Simulation summary

With LAK with a full core hole on r2SCAN geometries, we obtain for an O atom (neighbours Ga at 1.86 Å (which has 4 O), Ga at 1.88 Å (4 O), In at 2.10 Å (6 O); 2.23 Å from the defect) at an O vacancy (charge 0; the missing O was bonded to 3 In and 1 Ga; nearest metals In at 1.7 Å, Ga at 2.1 Å, In at 2.3 Å, In at 2.4 Å and Ga at 3.0 Å) in amorphous In-Ga oxide (In:Ga = 1:2) (1 eV broadening, energy scale calibrated to ZnO's measured peak) (remark: not checked against measurements; a learned potential made the glass) a maximum cross-section σ_max of the 1st of 3 O K-edge absorption peaks of 0.96 Mb, a σ_peak (O K-edge, 2nd of 3 peaks) of 0.86 Mb and a photoabsorption cross-section σ at the 3rd of 3 O K-edge peaks of 0.40 Mb. Calculations on an O atom (neighbours In at 2.20 Å (which has 6 O), In at 2.21 Å (6 O), In at 2.23 Å (6 O), In at 2.31 Å (6 O)) in amorphous In2O3 (a-In2O3) (non-defective cell, melt-quench realization 6, spectrum broadened by 1 eV, photon energies calibrated using the experimental ZnO peak) with r2SCAN with a full core hole (remark: not checked against measurements; a learned potential made the glass) yield a maximum cross-section σ_max of the 1st of 3 O K-edge absorption peaks of 1.15 Mb, a σ_peak (O K-edge, 2nd of 3 peaks) of 0.86 Mb and a photoabsorption cross-section σ at the 3rd of 3 O K-edge peaks of 0.36 Mb. Calculations on an O atom (neighbours Zn at 1.87 Å (which has 3 O), Zn at 1.94 Å (4 O), Zn at 2.03 Å (4 O), Zn at 2.14 Å (4 O); 2.28 Å from the defect) at an O vacancy (charge +2; the missing O was bonded to 1 In and 2 Zn; nearest metals Zn at 2.1 Å, Zn at 2.1 Å, In at 2.5 Å, In at 3.4 Å and Zn at 3.5 Å) in In-Zn-O in the amorphous phase (In:Zn at. ratio 1:1) (spectral broadening 1 eV, measured ZnO peak used as the energy calibration standard) with LAK with a full core hole on r2SCAN geometries (remark: not checked against measurements; a learned potential made the glass) yield a maximum cross-section σ_max of the 1st of 4 O K-edge absorption peaks of 0.77 Mb, a σ_peak (O K-edge, 2nd of 4 peaks) of 1.10 Mb, a photoabsorption cross-section σ at the 3rd of 4 O K-edge peaks of 0.48 Mb and a maximum cross-section of the 4th of 4 peaks in the O K-edge absorption spectrum of 0.42 Mb. With r2SCAN with a full core hole, we obtain for an O atom (of a hydroxyl; neighbours Zn at 1.96 Å (which has 5 O), Ga at 2.10 Å (5 O), Zn at 2.40 Å (5 O); H at 0.973 Å; 0.97 Å from the defect) at interstitial H (charge +1; as a hydroxyl; nearest metals Zn at 2.4 Å, Ga at 2.7 Å, Zn at 2.8 Å, Ga at 2.8 Å and Zn at 2.9 Å) in InGaZnO4 in a low-density amorphous state at 5.53 g/cm³ (spectral broadening 1 eV, measured ZnO peak used as the energy calibration standard) (remark: not checked against measurements; a learned potential made the glass) a maximum cross-section σ_max of the 1st of 3 O K-edge absorption peaks of 1.33 Mb, a σ_peak (O K-edge, 2nd of 3 peaks) of 0.99 Mb and a photoabsorption cross-section σ at the 3rd of 3 O K-edge peaks of 0.64 Mb. Calculations on an O atom (neighbours Ga at 1.86 Å (which has 4 O), In at 2.25 Å (4 O), Zn at 2.25 Å (4 O), In at 2.29 Å (6 O); 2.45 Å from the defect) at an O vacancy (charge 0; the missing O was bonded to 1 In, 1 Ga and 1 Zn; nearest metals Ga at 1.5 Å, In at 1.7 Å, Zn at 2.0 Å, Ga at 3.1 Å and Zn at 3.5 Å) in amorphous InGaZnO_x (In/Ga/Zn molar ratio 2/1/1) (spectral broadening 1 eV, measured ZnO peak used as the energy calibration standard) with LAK with a full core hole on r2SCAN geometries (remark: not checked against measurements; a learned potential made the glass) yield a maximum cross-section σ_max of the 1st of 2 O K-edge absorption peaks of 1.20 Mb and a σ_peak (O K-edge, 2nd of 2 peaks) of 0.39 Mb. With r2SCAN with half a core hole, we obtain for an O atom (neighbours Ga at 1.85 Å (which has 4 O), In at 2.22 Å (5 O), In at 2.34 Å (6 O)) in amorphous InGaZnO_x (In/Ga/Zn molar ratio 2/1/3) (non-defective cell, melt-quench realization 1, spectrum broadened by 1 eV, photon energies calibrated using the experimental ZnO peak) (remark: not checked against measurements; a learned potential made the glass) a maximum cross-section σ_max of the 1st of 3 O K-edge absorption peaks of 0.88 Mb, a σ_peak (O K-edge, 2nd of 3 peaks) of 0.95 Mb and a photoabsorption cross-section σ at the 3rd of 3 O K-edge peaks of 1.21 Mb. With LAK with a full core hole on r2SCAN geometries, we obtain for an O atom (neighbours Ga at 1.88 Å (which has 4 O), Ga at 1.92 Å (4 O), Ga at 1.98 Å (4 O); 1.92 Å from the defect) at an O vacancy (charge +2; the missing O was bonded to 2 Ga and 2 Zn; nearest metals Ga at 1.8 Å, Ga at 2.4 Å, Zn at 2.5 Å, Zn at 2.8 Å and Zn at 2.8 Å) in Ga-Zn-O in the amorphous phase (Ga:Zn at. ratio 1:1) (spectral broadening 1 eV, measured ZnO peak used as the energy calibration standard) (remark: not checked against measurements; a learned potential made the glass; includes a lasting rearrangement of the glass) a maximum cross-section σ_max of the 1st of 3 O K-edge absorption peaks of 1.16 Mb, a σ_peak (O K-edge, 2nd of 3 peaks) of 1.08 Mb and a photoabsorption cross-section σ at the 3rd of 3 O K-edge peaks of 0.64 Mb. With r2SCAN with half a core hole, we obtain for an O atom (neighbours Ga at 1.93 Å (which has 6 O), In at 2.09 Å (5 O), In at 2.12 Å (6 O)) in In-Ga-O in the amorphous phase (In:Ga at. ratio 1:1) (non-defective cell, melt-quench realization 5, spectrum broadened by 1 eV, photon energies calibrated using the experimental ZnO peak) (remark: not checked against measurements; a learned potential made the glass) a maximum cross-section σ_max of the 1st of 3 O K-edge absorption peaks of 0.82 Mb, a σ_peak (O K-edge, 2nd of 3 peaks) of 0.85 Mb and a photoabsorption cross-section σ at the 3rd of 3 O K-edge peaks of 0.98 Mb. With r2SCAN with a full core hole, we obtain for an O atom (of a hydroxyl; neighbours Zn at 1.93 Å (which has 4 O), Zn at 1.94 Å (4 O); H at 0.983 Å; 0.98 Å from the defect) at interstitial H (charge +1; as a hydroxyl; nearest metals Zn at 2.4 Å, Ga at 2.5 Å, Zn at 2.5 Å, In at 2.9 Å and In at 3.1 Å) in amorphous In-Ga-Zn oxide (In:Ga:Zn = 3:2:1) (1 eV broadening, energy scale calibrated to ZnO's measured peak) (remark: not checked against measurements; a learned potential made the glass) a maximum cross-section σ_max of the 1st of 3 O K-edge absorption peaks of 1.28 Mb, a σ_peak (O K-edge, 2nd of 3 peaks) of 0.78 Mb and a photoabsorption cross-section σ at the 3rd of 3 O K-edge peaks of 0.51 Mb. Calculations on an O atom (neighbours Zn at 2.03 Å (which has 5 O), In at 2.20 Å (5 O), In at 2.23 Å (5 O), In at 2.32 Å (6 O)) in In-Zn-O in the amorphous phase (In:Zn at. ratio 5:1) (non-defective cell, melt-quench realization 4, spectrum broadened by 1 eV, photon energies calibrated using the experimental ZnO peak) with LAK with a full core hole on r2SCAN geometries (remark: not checked against measurements; a learned potential made the glass) yield a maximum cross-section σ_max of the 1st of 4 O K-edge absorption peaks of 0.91 Mb, a σ_peak (O K-edge, 2nd of 4 peaks) of 0.68 Mb, a photoabsorption cross-section σ at the 3rd of 4 O K-edge peaks of 0.75 Mb and a maximum cross-section of the 4th of 4 peaks in the O K-edge absorption spectrum of 0.41 Mb. Calculations on an O atom (neighbours Ga at 1.93 Å (which has 3 O), In at 2.06 Å (5 O), In at 2.08 Å (4 O); 2.99 Å from the defect) at an O vacancy (charge 0; the missing O was bonded to 1 In, 1 Ga and 1 Zn; nearest metals Ga at 1.7 Å, Zn at 1.8 Å, Zn at 2.6 Å, In at 2.9 Å and Ga at 3.7 Å) in amorphous InGaZnO_x (In/Ga/Zn molar ratio 2/1/2) (spectral broadening 1 eV, measured ZnO peak used as the energy calibration standard) with LAK with a full core hole on r2SCAN geometries (remark: not checked against measurements; a learned potential made the glass) yield a maximum cross-section σ_max of the 1st of 2 O K-edge absorption peaks of 0.96 Mb and a σ_peak (O K-edge, 2nd of 2 peaks) of 0.64 Mb. Calculations on an O atom (neighbours In at 2.04 Å (which has 5 O), Zn at 2.06 Å (5 O), Zn at 2.12 Å (4 O), In at 2.13 Å (5 O)) in In-Zn-O in the amorphous phase (In:Zn at. ratio 1:2) (non-defective cell, melt-quench realization 2, spectrum broadened by 1 eV, photon energies calibrated using the experimental ZnO peak) with r2SCAN with a full core hole (remark: not checked against measurements; a learned potential made the glass) yield a maximum cross-section σ_max of the 1st of 5 O K-edge absorption peaks of 0.90 Mb, a σ_peak (O K-edge, 2nd of 5 peaks) of 0.96 Mb, a photoabsorption cross-section σ at the 3rd of 5 O K-edge peaks of 0.87 Mb, a maximum cross-section of the 4th of 5 peaks in the O K-edge absorption spectrum of 0.46 Mb and a maximum cross-section of the 5th of 5 peaks in the O K-edge absorption spectrum of 0.40 Mb.